Calculated properties

* fluorine-terminated m-ZrO2(-111) with a F surface density of 18.0 nm⁻², ligand transfer F* + AlCl(CH3)2 → Cl* + AlF(CH3)2, which hands Cl to a top Zr atom (originally bonded to 5 F and 3 O; already with 1 Cl in place of as many F), 1.33 nm² supercell: transition-state theory on r2SCAN+rVV10 (remark: this method missed its lab check on barriers; a lower path may exist; the products lie above the transition state; the starting surface has a lower form; the surface is metastable, as it has a lower form) log10(rate/s⁻¹) per free site, from the gas at 1 Torr and 350 °C 3.9, log10 k (k in s⁻¹) at 150 °C, starting from the adsorbed state 3.3, log10 k (k in s⁻¹) at 250 °C, starting from the adsorbed state 5.1, log10 k (k in s⁻¹) at 350 °C, starting from the adsorbed state 6.2
* C adatom over second-layer C, dangling bond backed by three Si, near the SiO2 interface on polar 4H-SiC, 0.5 Å into the amorphous SiO2 from interface 1, the Si face, (0001), of 4H-SiC against SiO2, total charge +1, reaction: among the atoms of C-H + H on an anion, a step that breaks C-H and C-H and forms C-C, Si-C and H-H: HSE06 + transition-state theory with a kT/h prefactor (remark: one path at one site in one model; a more direct path may be much lower; more than one step, with one saddle converged; this method missed its lab check) decadic logarithm of the forward rate constant in 1/s, corrected for zero-point energy, at 125 °C -22.9, decadic logarithm of the forward rate constant in 1/s, corrected for zero-point energy, at 400 °C -8.1
* CH adsorbed on Si-terminated tetragonal WSi2(112) precovered with 4.8 F per nm², 1.24 nm² cell: rev-vdW-DF2 shortest C–Si bond length between adsorbate and surface 1.81 Å, shortest C–W bond length between adsorbate and surface 2.31 Å, r(C–H) within the adsorbate 1.10 Å
* amorphous In-Zn oxide (In:Zn = 1:5), H atom (neighbours Zn at 1.75 Å (which has 2 O), Zn at 1.87 Å (3 O); nearest O at 2.94 and 3.02 Å) at an O vacancy holding one H (charge 0; as H on metal; the missing O was bonded to 1 In and 3 Zn; nearest metals Zn at 1.7 Å, Zn at 2.0 Å, Zn at 2.2 Å, In at 2.7 Å and Zn at 3.2 Å): LAK on r2SCAN geometries (remark: not checked against measurements; a learned potential made the glass) Fermi contact term of the ¹H hyperfine interaction 118 MHz, smallest-magnitude principal value of the ¹H hyperfine tensor 115 MHz, principal value of A(¹H) with the second-largest magnitude 116 MHz, ¹H hyperfine interaction along the principal axis of strongest coupling 123 MHz
* bare Ge(100), with buckled dimers (p(2×2)), surface Ge atom (bonded to H and 3 Ge; 0.5 Å below the adsorbate-free surface's top heavy atom; one of 2 alike) beside the adsorbed product of the step H2 → H* + H* (H2 dissociates at a bond to H), coverage 0.78 per nm²: r2SCAN on r2SCAN+rVV10 geometries (remark: the product may have lower forms) ground-state Bader charge of Ge 0.29 e, Ge Bader charge (core-hole state, incl. hole charge) -0.01 e, initial-state Ge 3d5/2 CLS range over like atoms (max − min) 0.22 eV
* the aqueous cleavage of the Si-O bond of Si(OSiH3)3-OH (a cluster model of SiO2) by water (helped by F⁻), 3 further explicit waters, etchant at 1 mol/L, associative path: ωB97M-V/SMD//B3LYP-D4 (remark: this method missed its lab check; the change with temperature is unreliable) largest free energy barrier at 80 °C measured from the reactants or any preceding minimum 85.9 kJ/mol, log10 of the Eyring rate constant per bond (s⁻¹) at 80 °C and 1 M etchant 0.2
* polar Pca2₁ HfO2 with cation-site fractions of 3.12% Si and 3.12% Sn, σ = 0, Hf30SiSnO64 SQS (one configuration), homogeneous P reversal through P4_2/nmc: GGA-PBEsol (remark: not checked against measurements; the tetragonal structure is distorted) energy barrier to polarisation reversal, ΔEb 48.0 meV per formula unit, energy difference between the reversed and initial states at fixed dopant positions 4.8 meV per formula unit, c-axis spontaneous polarization, half the polarization change on switching 49.5 μC cm⁻²
* gas-phase abstraction reaction of SnCl2 with SiCl3 to give SnCl and SiCl4: transition-state theory with Eckart tunneling on PW6B95-D3(BJ)//ωB97X-D3(BJ) (remark: overstated, as the saddle lies below the reactants) log₁₀[k∞(100 °C)/(cm³ molec⁻¹ s⁻¹)] -11.0, log₁₀[k∞(200 °C)/(cm³ molec⁻¹ s⁻¹)] -11.9, log₁₀[k∞(300 °C)/(cm³ molec⁻¹ s⁻¹)] -12.5, log₁₀[k∞(400 °C)/(cm³ molec⁻¹ s⁻¹)] -12.8
* gaseous Ge(OEt)3, name: triethoxogermanium: binary-encounter-Bethe (BEB) theory on G0W0 levels//ωB97X-D3(BJ) (remark: this method missed its lab check) maximum total electron-impact ionization cross section 26.4 Å²
* rearranged form of amorphous SiO2 with F, one impact of a neutral 5 eV O atom, incident along the normal, aimed at a point 0.1 Å from the highest Si atom, on a line that passes 0.89 Å from F 0.8 Å above the top and 0.10 Å from Si 0.4 Å below the top, slab at 0 K, depths below the host's highest atom, negative above it: r2SCAN molecular dynamics (remark: the total energy wasn't well conserved; one trajectory, not a mean; a learned potential made the glass) E_kin,slab(t = 66.5 fs) 1.06 eV, E_kin,slab(t = 92.8 fs) 2.43 eV, E_kin,slab(t = 118.5 fs) 1.87 eV, E_kin,slab(t = 156.3 fs) 2.33 eV, E_kin,slab(t = 198.7 fs) 2.55 eV
* wurtzite beryllium oxide, Se_O: HSE06 hybrid DFT zero-phonon line for electron capture in charge state +1 7.35 eV, E_rel (e⁻ capture at q = +1) 1.47 eV, mean phonon energy Eph for capture of an electron by the +1 charge state 91 meV, lower bound on the HR factor for electron capture at charge +1 16.1, classical electron capture barrier ΔEb (initial charge +1) 5.91 eV, Eem (radiative e⁻ capture, initial charge +1) 5.89 eV
* amorphous In-Ga-Zn oxide (In:Ga:Zn = 2:1:2), Ga atom (neighbours O at 1.79, 1.82, 1.84 and 1.90 Å; nearest metal In at 2.83 Å; 2.52 Å from the defect) at an O vacancy (charge +2; the missing O was bonded to 2 In, 1 Ga and 1 Zn; nearest metals Zn at 2.0 Å, Ga at 2.5 Å, In at 2.6 Å, In at 2.7 Å and Ga at 2.8 Å): HSE06 ΔSCF on r2SCAN geometries (remark: not checked against measurements; a learned potential made the glass; without the cell's charged background, about 0.2 eV higher per unit of positive charge) ΔBE(Ga 2p) relative to the Ga mean in the defect-free film 0.27 eV
* bixbyite indium oxide, Mo_In, charge +1, spin 1, on the In site with 6 O at a mean 2.19 Å, about C2 symmetry, nucleus: Mo with 6 O at 2.01 to 2.16 Å, part of the defect and with the most spin: DD-PBE0 on HSE06 geometries (remark: transition-metal guests' couplings missed their lab check; the orbital term is left out, and may be large) A_iso(⁹⁵Mo) 86.6 MHz, anisotropic ⁹⁵Mo hyperfine constant b (A∥ = a + 2b) -9.63 MHz
* wurtzite GaN (space group P63mc), Fe on Ga's site next to a vacancy of N, net spin 4 μB at charge +2 and 5 μB at charge +1: r2SCAN meta-GGA (remark: from an extrapolated curve; such values missed their lab check) structural relaxation energy of the q = +2 state from the atomic positions of the q = +1 state 0.74 eV, Huang–Rhys S of the final charge state +2 after a vertical transition at the geometry of charge state +1 39
* clean α-Al2O3(0001), surface Al atom (bonded to 3 O, and to C of the adsorbate; 0.3 Å above the adsorbate-free surface's top heavy atom) beside the adsorbed product of the step CCTBA → CO* + C11H10Co2O5* (CCTBA dissociates at its Co-C bond), coverage 0.73 × 10¹⁴ cm⁻²: HSE06 ΔSCF on r2SCAN+rVV10 geometries (remark: its lab check passed, but had no case like this; its calibration, in a metal, may not carry over; the product may have lower forms) Al 2p3/2 binding energy (referenced to the vacuum level of the adsorbate-free surface, calibrated to one measured line) 78.65 eV
* MoO2Cl2 adsorbed on bare Cu(110), coverage 0.93 per nm², reacted: split into MoO2Cl (on Cu) and Cl (on Cu), 1 Mo-Cl bond opened: r2SCAN+rVV10 (remark: this method missed its lab check; other products may be lower) reactive chemisorption energy, gas-phase reference (negative = exothermic) -3.09 eV